low-density a-InGaZnO4 (ρ = 4.75 g/cm³), O atom (bonded to 3 In at 2.04 to 2.13 Å) (the lower in coupling of 2 such), pristine structure from quench run 4 | r2SCAN with semicore states (remark: such values missed their lab check; a learned potential made the glass; the sign means little, as η is near 1) | nuclear quadrupole coupling constant C_Q of ¹⁷O -3.34 MHz